Simulation summary

formula; case; theory; remark; core-level I 3d5/2 binding energy (from the Fermi level, calibrated to one measured line) [eV]
bare (111)-oriented iridium surface; I atom (bonded to Ti, and to 3 Ir of the surface) of intact adsorbed TiI4, surface concentration Γ = 0.98 nm⁻²; RPBE ΔSCF on r2SCAN+rVV10 geometries; "its lab check passed, but had no case like this; partly dissociated, with a bond stretched by over 18%; at best metastable, as a reacted form is lower"; 619.89